{"compound": "ScBiSe3", "space_group": "No. 11", "method": "r2SCAN", "lattice parameter a [angstrom]": 6.764, "b lattice parameter [angstrom]": 4.000, "lattice parameter c [angstrom]": 10.68, "theoretical density [g/cm^3]": 5.762, "⟨d_NN⟩ [angstrom]": 2.733, "β (conventional cell) [deg]": 101.8}
{"compound": "Sc3AlN4", "space_group": "No. 65", "system": "-0.5% biaxial strain in the (001) plane", "method": "M05-2X", "calculated energy gap [eV]": 4.13}
{"compound": "MgHfPtZn", "space_group": "No. 216", "method": "PET-OMat-S (machine-learned potential)", "K_0 [GPa]": 124}
{"compound": "LaTiN2", "space_group": "No. 123", "system": "on the lattice of LaMoN2", "method": "PBEsol", "ρλ perpendicular to the c-axis [10⁻¹⁶ Ω m²]": 25.49, "out-of-plane (c-axis) ρλ product [10⁻¹⁶ Ω m²]": 12.34}
{"compound": "Nb2Ni2SiGe", "space_group": "No. 74", "method": "MACE-MPA-0 (machine-learned potential)", "K_0 [GPa]": 194}
{"compound": "HfV3C4", "space_group": "No. 221", "method": "PBEsol+DMFT", "largest paramagnetic-state d-shell local moment at long times [μ_B]": 0.153, "maximum instantaneous local moment of a d shell [μ_B]": 1.737, "effective mass enhancement": 1.188}
{"compound": "CsBrCl2", "space_group": "No. 166", "method": "vdW-DF2", "K_0 [GPa]": 15}
{"compound": "CaSc3", "space_group": "No. 187", "method": "HSE06", "remark": "doubtful: it includes the strain energy of another functional's geometry", "E_form [eV/atom]": 0.12}
{"compound": "Cs3RbTl2In2Te4", "space_group": "No. 6", "method": "PBEsol", "mean electronic dielectric constant ε_∞": 7.442, "polarization-averaged long-wavelength refractive index": 2.728}
{"compound": "Pb3Se4", "space_group": "No. 55", "method": "HISS", "remark": "doubtful: it relaxed to a cell whose proportions differ from the given one's by over 8%", "calculated energy gap [eV]": 0.33}
{"compound": "SrFI", "space_group": "P4/nmm", "method": "PBEsol", "low-frequency dielectric constant": 7.8}
{"compound": "Sr3P2", "space_group": "No. 164", "method": "WC", "remark": "doubtful: it includes the strain energy of another functional's geometry", "E_form [eV/atom]": -1.07, "lab value": "Sr3P2 (phase not stated): formation enthalpy = -152 kcal/mol (298 K)"}
{"compound": "Sr2Rh", "space_group": "Fm-3m", "method": "HSE06", "remark": "doubtful: the average over energy may be far from the value at the Fermi level itself, and can even change the other way", "density of electronic states g(E) within roughly 0.2 eV on either side of the Fermi level [states/eV per atom]": 0.804}
{"compound": "Ag2AlGaO4", "space_group": "No. 187", "system": "2 + 2 superlattice", "method": "r2SCAN", "theoretical density [g/cm^3]": 6.786, "⟨d_NN⟩ [angstrom]": 1.995, "lattice parameter a [angstrom]": 2.935, "lattice parameter c [angstrom]": 24.69, "mean Al–neighbor distance (6 nearest neighbors) [angstrom]": 1.938, "mean Ga–neighbor distance (6 nearest neighbors) [angstrom]": 1.980}
{"compound": "Mg2Cd2STe3", "space_group": "No. 8", "method": "WC", "lowest zone-centre optic mode frequency (negative when imaginary) [cm⁻¹]": 29.37}
{"compound": "infinite-layer SrCuO2", "space_group": "P4/mmm", "system": "+1.2% uniaxial strain along [110]", "method": "r2SCAN", "total EPC strength λ": 0.158, "mean free path l_e of conduction electrons at 300 K [nm]": 18.53}